First-principles data

formula & space group & case & functional & remark & result \\
\hline
Pr2Ir3Ge5 & Ibam & spin-restricted & DFT-r2SCAN & - & atomic volume 18.7 Å³/atom \\
defect chalcopyrite ZnGa2Se4(100) slab & I-4 & - & band alignment in G0W0 (on r²SCAN's bands) & - & IP (G0W0, most stable surface) 7.57 eV; EA (G0W0) 4.62 eV \\
TiRu2Ge2 & P4/mmm & - & DFT-r2SCAN & - & atomic volume 15.4 Å³/atom \\
Mo4CdB4 & P-4m2 & - & r²SCAN+rVV10 & - & net spin moment 0.00 μB/atom \\
Ca6AlSbO2(001) slab & P4/mmm & - & DFT-r2SCAN & - & surface energy σ 0.85 J/m² \\
Li4MgZnO4 & P-3m1 & - & DFT-r2SCAN & - & calculated Eg^dir 4.40 eV \\
ErZrRu2 & P4/mmm & - & DFT-r2SCAN & 4f moments left out & net spin moment 0.00 μB/atom \\
AuZr3N2 & Cmcm & (150) surface & DFT-r2SCAN & - & surface energy σ 1.70 J/m² \\